| Compound | Space group | System | Functional | Result |
|---|---|---|---|---|
| Y2FeGaC | P4/mmm | - | DFT (r2SCAN) | C_abs/V of a small sphere in water (400–700 nm) 16 μm²/μm³; C_abs/V of a small sphere in water (700–1350 nm) 7.5 μm²/μm³ |
| Ra2GdUO6 | Fm-3m | 155Gd Mössbauer spectrum | DFT (r2SCAN) | Gd isomer shift relative to the SmPd3 source 0.44 mm/s; quadrupole coupling eQV_zz at the Gd site 0.00 mm/s |